DFT results

With DFT-r2SCAN, we obtain for the TaMn (211) surface (Pm-3m, No. 221) (no spin) a surface energy of 3.59 J m⁻².
With DFT-r2SCAN, we obtain for ScHfIr2BiTe (I-4, No. 82) a calculated density of 12.15 g/cm^3, a cohesive energy of 5.73 eV atom⁻¹ and a density of states at the Fermi level of 0.00 per eV per atom.